DFT results

Within CHGNet 0.3.0+D3(BJ) (machine-learned potential), Cd1 I6 Pb2 (P$\bar{3}$1m) (at 1.5 GPa) (remark: doubtful: it relaxed to a cell whose proportions differ from the given one's by over 8%) is found to have a lowest ω$_{opt}$(Γ) (< 0 if imaginary) of 15.58 cm⁻¹.

cubic BaFeO$_3$ (Pm$\bar{3}$m) was studied in HSE, where its lowest ω$_{opt}$(Γ) (< 0 if imaginary) equals 136.7 cm⁻¹.